First-principles data

When a S-vacancy complex (S_Ge–V_Ge) in diamond-cubic germanium (total magnetic moment 1 μB for q = -1 and 0 μB for q = -2) is calculated with DFT-HSE06 (remark: less sure for a partly filled level; depends on the cell's size), the configuration-coordinate difference ΔQ between the q = -1 and q = -2 equilibrium geometries is 1.68 amu^½ Å and the max. atomic displacement, -1/-2 is 0.07 angstrom.